Simulation summary

When scheelite-type BaWO4 is calculated with r²SCAN (on a learned potential's structures, which DFT didn't relax again where its forces were small, with any size correction from that potential's own relaxations), the migration barrier for interstitial Cu along the easiest path is 0.506 eV. When CdBe4Te5(100) in I-4, tetragonal is calculated with r2SCAN, the surface energy is 0.53 J/m2. We ran r²SCAN+rVV10 on ordered In0.75Ga0.25P in P-43m, cubic and found that its volume is 24.1 Å³/atom. When SrHf(BO3)2 in R-3, rhombohedral is calculated with derived from HSE06, and from the study of self-trapping (r²SCAN, with the carrier's self-interaction removed), with any spin-orbit correction, the calculated band gap, with any spin-orbit shift, less the depth of the self-trapped hole's level is 4.72 eV. We ran HSE06+D3 on PdAsSe in Pbcn, orthorhombic and found that its calculated band gap is 1.11 eV. When Bi7Ru16NbO48 in P-31m, trigonal is calculated with r2SCAN, the net moment is 0.00 μB/atom. We ran r²SCAN+rVV10 on MgBe2P2 in P-3m1, trigonal and found that its energy of formation is -0.58 eV/atom. When Sr2AlCrAsO3 in P4/nmm is calculated with r2SCAN, the density is 5.22 g/cm³, the energy above competing phases is 11 meV/atom, the cohesive energy is 5.19 eV/atom and the states at Fermi level is 0.14 per eV per atom. When Nb3B3C(111) in Cmcm, orthorhombic is calculated with r2SCAN, the surface energy is 2.37 J/m2. When Ni3RhSi8(111) in Pm-3m, cubic (no spin) is calculated with r2SCAN, the surface energy is 1.17 J/m2. We ran PBEsol on interstitial H in Sc3RhO in Cmcm, orthorhombic and found that its binding energy of one added H atom is 0.90 eV, its volume that one added H atom takes up is 1.6 Å³ and its change of the cell's net moment with one H atom added is 0.00 μB. When LaMoO5 in P2_1/c, monoclinic is calculated with r2SCAN, the density is 4.56 g/cm³, the energy above competing phases is 59 meV/atom and the cohesive energy is 6.03 eV/atom.